Computed values

C2H6SBr4 [P21/m]; r2SCAN+D4; heat of formation: -0.17 eV/atom
Li₂NaCl₃ [No. 136]; DFT (r2SCAN); heat of formation: -2.03 eV/atom
NdSnSb2 [Cmcm], no spin; r2SCAN+rVV10; heat of formation: -0.66 eV/atom
Hf₂N [No. 136]; DFT (r2SCAN); heat of formation: -1.35 eV/atom
ZnN₂H₄ [No. 122]; DFT (PBE); heat of formation: -0.30 eV/atom [experimental value: ZnN2H4 (I41/acd): formation enthalpy = -38.8 kcal/mol (298 K)]
HfCd₄PbO₈ [No. 10]; DFT (r2SCAN); heat of formation: -1.74 eV/atom
MnRb₂Br₅ [No. 123]; r2SCAN+U+rVV10; heat of formation: -1.46 eV/atom
LiAsO₃ [No. 161], NM calculation; DFT (r2SCAN); heat of formation: -1.57 eV/atom
Rh₃Mn₃CeAs₄ [No. 187]; DFT (r2SCAN); heat of formation: -0.70 eV/atom
monoclinic ReO2 [P21/c]; DFT (r2SCAN); heat of formation: -1.55 eV/atom [experimental value: formation enthalpy = -432.6 kJ/mol (monoclinic, 298 K)]
Au₂TlRbI₄ [No. 10]; r2SCAN+rVV10; heat of formation: -0.58 eV/atom
InAuTe₂ [No. 33]; r2SCAN+rVV10; heat of formation: -0.23 eV/atom
GaLiI₄ [No. 14]; r2SCAN+rVV10; heat of formation: -0.84 eV/atom
TiRa₂PoO₆ [No. 44]; r2SCANh; heat of formation: -2.59 eV/atom
CuCa₃Ba [No. 63]; DFT (PBE); heat of formation: -0.03 eV/atom
Al₃VHf₂ [No. 194], NM calculation; DFT (r2SCAN); heat of formation: -0.39 eV/atom
Rb2PdI6 [Fm-3m]; DFT (PBE); heat of formation: -0.76 eV/atom
SnGaPd₂ [No. 26]; DFT (r2SCAN); heat of formation: -0.53 eV/atom
AlBiBr₄ [No. 144]; r2SCAN+D4; heat of formation: -0.94 eV/atom
FeRe₃Zr₂ [No. 194]; DFT (r2SCAN); heat of formation: -0.38 eV/atom
CdNdCsTe₃ [No. 63]; DFT (r2SCAN); heat of formation: -1.34 eV/atom
In₄Pt₅Sc₂ [No. 164]; DFT (r2SCAN); heat of formation: -0.87 eV/atom
BaPH [P21/m]; r2SCAN+rVV10; heat of formation: -0.92 eV/atom
ScRb₂Br₃Cl₂ [No. 4], NM calculation; DFT (PBE); heat of formation: -1.88 eV/atom
SnCoZnSe₄ [No. 121]; DFT (r2SCAN); heat of formation: -0.50 eV/atom
MoO₃ [No. 63]; r2SCAN+U; heat of formation: -1.87 eV/atom [experimental value: MoO3 (orthorhombic, Pnma): formation enthalpy = -745.17 kJ/mol (298.15 K, combustion calorimetry)]
Cr₂MoVGe [No. 160], NM calculation; DFT (r2SCAN); heat of formation: -0.03 eV/atom
TaLi₂As₂ [No. 164]; DFT (r2SCAN); heat of formation: -0.59 eV/atom
K2OsSnH6 [P3m1]; DFT (r2SCAN); heat of formation: -0.14 eV/atom
AgLi₃B₂ [No. 156]; DFT (r2SCAN); heat of formation: -0.15 eV/atom
Pb₂LiCs [No. 122]; DFT (r2SCAN); heat of formation: -0.35 eV/atom
BiTlPt₂ [No. 187]; DFT (r2SCAN); heat of formation: -0.23 eV/atom